DFT results

| Compound | Space group | System | Theory | Remark | Result |
|---|---|---|---|---|---|
| Ag3NbS4 | P-43m | Ti on Nb's site | r2SCAN+rVV10 with HSE06 band edges | further charges may be stable | E(-/0) - E$_{VBM}$ 0.38 eV; E$_{CBM}$ - E(-/0) 2.18 eV |
| orthorhombic LiTaO$_{3}$ | Pnma, orthorhombic | $\mathrm{Ni_{Li}}$ | HSE06 hybrid DFT | - | E(2+/3+) - E$_{VBM}$ 0.49 eV; E$_{CBM}$ - E(2+/3+) 3.75 eV; E(+/2+) - E$_{VBM}$ 1.05 eV; E$_{CBM}$ - E(+/2+) 3.19 eV; E(0/+) - E$_{VBM}$ 4.22 eV; E$_{CBM}$ - E(0/+) 0.02 eV |
| cubic Lu$_{3}$Al$_{5}$O$_{12}$ | Ia-3d, cubic | $\mathrm{Zr_{Lu}}$ | r2SCAN with HSE06 band edges | - | E(0/+) - E$_{VBM}$ 5.04 eV; E$_{CBM}$ - E(0/+) 1.60 eV; E(-/0) - E$_{VBM}$ 6.39 eV; E$_{CBM}$ - E(-/0) 0.24 eV |
| monoclinic HfO$_{2}$ | P2$_{1}$/c, monoclinic | ($\mathrm{S_{O}}$ + $\mathrm{Ba_{Hf}}$) complex | PBE0 | - | E(0/2+) - E$_{VBM}$ 2.69 eV; E(2-/0) - E$_{VBM}$ 3.14 eV |
| SrYF5 | C2/c | Li on Sr's site | HSE06 hybrid DFT | further charges may be stable | E(-/0) - E$_{VBM}$ 0.98 eV; E$_{CBM}$ - E(-/0) 8.51 eV |
| monazite-type SrSeO$_{4}$ | - | $\mathrm{Y_{Sr}}$ | HSE06 hybrid DFT | - | E(-/+) - E$_{VBM}$ 4.45 eV; E$_{CBM}$ - E(-/+) 1.51 eV |
| triclinic Li$_{2}$W$_{2}$O$_{7}$ | P-1, triclinic | $\mathrm{N_{O}}$, Wyckoff 2i, at 0.05 0.11 0.63 in direct coordinates | r2SCAN with HSE06 band edges | - | E(2+/3+) - E$_{VBM}$ 0.58 eV; E$_{CBM}$ - E(2+/3+) 4.53 eV; E(+/2+) - E$_{VBM}$ 1.32 eV; E$_{CBM}$ - E(+/2+) 3.79 eV; E(0/+) - E$_{VBM}$ 1.56 eV; E$_{CBM}$ - E(0/+) 3.55 eV |
| orthorhombic Zn(NH$_{3}$)CO$_{3}$ | Pna2$_{1}$, orthorhombic | $\mathrm{O_{i}}$ | DD-RSH-CAM | - | E(2-/-) - E$_{VBM}$ 5.49 eV; E$_{CBM}$ - E(2-/-) 3.43 eV |